PBEsol gives a palladium dopant on a copper site (PdCu) in CuHf₂Bi₃ (P4̄m2, #115) (1/4 substitution) a density of states within about 0.4 eV of the Fermi energy of 0.579 states/eV per atom.
r²SCAN predicts that Cd substituting for Zn in Pd9Cu2Zn (P4/mmm) (1 in 4) has a density of states within about 0.4 eV of the Fermi energy of 0.860 states/eV per atom.
PBEsol gives YHfIr₂ (Immm, #71) a density of states within about 0.4 eV of the Fermi energy of 0.629 states/eV per atom.
PBEsol gives Ba₂Zn (I4/mmm, #139) a density of states within about 0.4 eV of the Fermi energy of 0.979 states/eV per atom.
PBEsol gives a neutral Mg vacancy in MgTiPdIn (P4mm) (32-atom cell) a density of states within about 0.4 eV of the Fermi energy of 0.809 states/eV per atom.
r²SCAN gives a neutral missing germanium atom (VGe) (site 2 of 5) in ordered Si₀.₅Ge₀.₃₁₂₅Sn₀.₁₈₇₅ (P1, #1) (simulation box of 32 atoms) a density of states within about 0.4 eV of the Fermi energy of 0.180 states/eV per atom.
r²SCAN gives a cadmium dopant on a magnesium site (CdMg) in MgNi₄P₂ (P4₂/mnm, #136) (1/4 substitution) a density of states within about 0.4 eV of the Fermi energy of 0.518 states/eV per atom.
MGGAC gives a copper dopant on a magnesium site (CuMg) in antiperovskite MgCo₃C (with 25% copper) a density of states within about 0.4 eV of the Fermi energy of 0.552 states/eV per atom, a spin polarisation in the vicinity of the Fermi level of -49.03 %, a total spin moment m_s of the cell of 18.7 μB and a highest spin moment of any atom of 1.645 μB.
HSE06 gives Cr₃Ge (Pm3̄n, #223) a density of states within about 0.4 eV of the Fermi energy of 0.535 states/eV per atom.
HSE06 predicts that a gold dopant on a platinum site (AuPt) in La₂PtCu₃ (Fmmm, #69) (1/6 substitution) has a density of states within about 0.4 eV of the Fermi energy of 0.522 states/eV per atom.
r²SCAN+rVV10 predicts that Fe₁₃Co₂Ir (P4/mmm, #123) has a density of states within about 0.4 eV of the Fermi energy of 0.539 states/eV per atom, a spin polarisation in the vicinity of the Fermi level of -36.08 %, a highest spin moment of any atom of 2.875 μB and an excess enthalpy over a mechanical mixture of P4/mmm Fe₁₃Ir₃ and P4/mmm Fe₁₃Co₃ of 1.514 meV/atom.
r²SCAN gives neutral nitrogen in an interstitial position (Nᵢ) in ordered La₄Si₀.₅Ge₂.₅ (I4̄, #82) (simulation box of 28 atoms) (remark: doubtful: the average over energy may be far from the value at the Fermi level itself, and can even change the other way) a density of states within about 0.4 eV of the Fermi energy of 0.496 states/eV per atom.
PBEsol predicts that Bi substituting for Al in NiAs-type AlAs (P63/mmc) (12.5% Bi) has a density of states within about 0.4 eV of the Fermi energy of 0.246 states/eV per atom.
HSE12 gives MnCo₂ (Fd3̄m, #227) (remark: doubtful: the cell isn't fully relaxed) a density of states within about 0.4 eV of the Fermi energy of 0.344 states/eV per atom, a spin polarisation in the vicinity of the Fermi level of -44.50 % and a highest spin moment of any atom of 4.189 μB.
r²SCAN+SOC predicts that TiNb₂Si₂ (P4/mbm, #127) has a density of states within about 0.4 eV of the Fermi energy of 0.331 states/eV per atom.
r²SCAN gives a bismuth dopant on a zirconium site (BiZr) (6-fold site) in Zr₃AlC₂ MAX phase (P6₃/mmc, #194) (1/18 substitution) a density of states within about 0.4 eV of the Fermi energy of 0.295 states/eV per atom.
r²SCAN predicts that Ir₁₀CoAu (C2/m, #12) has a density of states within about 0.4 eV of the Fermi energy of 1.169 states/eV per atom and an excess enthalpy over a mechanical mixture of Cmmm Ir₅Au and Cmmm Ir₅Co of 24.42 meV/atom.
optB88-vdW predicts that neutral niobium on the platinum site (NbPt) (next to 12 Pt) in NbPt₇ (C2/m, #12) (simulation box of 32 atoms) has a density of states within about 0.4 eV of the Fermi energy of 0.725 states/eV per atom.
PBEsol gives a neutral missing nitrogen atom (VN) (site 4 of 4) in Ta₆NbN₇ (Amm2, #38) (simulation box of 28 atoms) a density of states within about 0.4 eV of the Fermi energy of 0.209 states/eV per atom.
optB88-vdW predicts that a niobium dopant on a hafnium site (NbHf) in ordered Hf₀.₅Zr₁.₅N (Cmmm, #65) (1/4 substitution) has a density of states within about 0.4 eV of the Fermi energy of 0.501 states/eV per atom.
vdW-DF3-opt2 gives TiMo₃S₅Se₃ (Cm, #8) a density of states within about 0.4 eV of the Fermi energy of 0.331 states/eV per atom.
r²SCAN predicts that Cu₂ZnAsS₄ (I4̄2m, #121) has a density of states within about 0.4 eV of the Fermi energy of 0.309 states/eV per atom.
PBEsol gives a neutral nitrogen interstitial (Nᵢ) in CrTi₂NbN₄ (R3m, #160) (simulation box of 32 atoms) a density of states within about 0.4 eV of the Fermi energy of 0.452 states/eV per atom, a spin polarisation in the vicinity of the Fermi level of 5.45 % and a highest spin moment of any atom of 1.887 μB.
r²SCAN predicts that Cu₂InO₄ (I4₁/a, #88) has a density of states within about 0.4 eV of the Fermi energy of 0.267 states/eV per atom, a spin polarisation in the vicinity of the Fermi level of 84.79 % and a highest spin moment of any atom of 0.332 μB.
HSE12 predicts that Au₇In₂Ga₂ (C2/m, #12) has a density of states within about 0.4 eV of the Fermi energy of 0.227 states/eV per atom.
HSE12s gives a manganese dopant on a copper site (MnCu) in RhCu₂Al₄ (Cmmm, #65) (1/8 substitution) a density of states within about 0.4 eV of the Fermi energy of 0.216 states/eV per atom.
r²SCAN gives an oxygen dopant on a nitrogen site (ON) (site 3 of 5) in Hf₃Zr₃CN₅ (Pmm2, #25) (1/10 substitution) a density of states within about 0.4 eV of the Fermi energy of 0.278 states/eV per atom.
HISS predicts that SrHfIr2Al (I-4m2) has a density of states within about 0.4 eV of the Fermi energy of 0.410 states/eV per atom.
PBEsol predicts that a manganese dopant on a molybdenum site (MnMo) (next to 12 Al) in Mo₂NiAl₅ (P4/mmm, #123) (1/8 substitution) has a density of states within about 0.4 eV of the Fermi energy of 0.699 states/eV per atom, a spin polarisation in the vicinity of the Fermi level of 2.11 %, a total spin moment m_s of the cell of 1.112 μB and a highest spin moment of any atom of 1.962 μB.
r²SCAN gives Y₃Zn₄Al₇ (P1̄, #2) a density of states within about 0.4 eV of the Fermi energy of 0.338 states/eV per atom.
rVV10 gives W substituting for Ta in HfTaSe (P4/nmm) (1 in 8) a density of states within about 0.4 eV of the Fermi energy of 0.551 states/eV per atom.
r²SCAN+SOC gives MgCd₂Sn₂Se₅ (Cm, #8) a density of states within about 0.4 eV of the Fermi energy of 0.047 states/eV per atom.